DFT results

Task: estimate the r2SCAN molecular dynamics result for one impact of a neutral 25 eV Ar atom on hydroxylated monoclinic HfO2(-111), with 2.3 terminal OH and 2.3 bridging OH per nm², after adding 6.1 HF per nm² (incident along the normal, aimed at a point 0.1 Å from the highest Hf atom, on a line that passes 1.56 Å from H 0.9 Å above the top and 1.62 Å from H 0.8 Å above the top, slab at 0 K, depths below the host's highest atom, negative above it) (remark: the total energy wasn't well conserved; one trajectory, not a mean).
Answer: kinetic energy of the projectile at t = 1.2 fs 25.02 eV, kinetic energy of the projectile at t = 7.1 fs 24.89 eV, kinetic energy of the projectile at t = 13 fs 23.90 eV, kinetic energy of the projectile at t = 19 fs 18.63 eV, kinetic energy of the projectile at t = 22.9 fs 11.82 eV and kinetic energy of the projectile at t = 28.7 fs 5.20 eV

Task: estimate the r2SCAN molecular dynamics result for one impact of a neutral 50 eV Ar atom on α-cristobalite SiO₂(101) slab bearing 4.9 fluorine atoms per square nanometer (vertical incidence, aimed 0.1 Å from the highest Si, line passing 0.72 Å from an F at z = +1.3 Å and 0.10 Å from an Si at z = −0.1 Å (z up from the top), slab 0 K, depth below the host's top atom, negative above) (remark: one trajectory, not a mean).
Answer: kinetic energy of the projectile at t = 0.8 fs 50.01 eV, kinetic energy of the projectile at t = 5 fs 49.84 eV, kinetic energy of the projectile at t = 9.2 fs 48.11 eV, kinetic energy of the projectile at t = 13.5 fs 38.09 eV, kinetic energy of the projectile at t = 16.1 fs 28.02 eV and kinetic energy of the projectile at t = 19.2 fs 21.53 eV